Computed values

CdZnS2 (space group P-4m2), +1.6% biaxial strain in the (110) plane by GGA-PBEsol -> strain perpendicular to the (110) plane -2.240 %
HfNi4S4 (space group I-42m, no. 121), under biaxial strain of +1% in the (110) plane by r²SCAN -> strain perpendicular to the (110) plane -1.186 %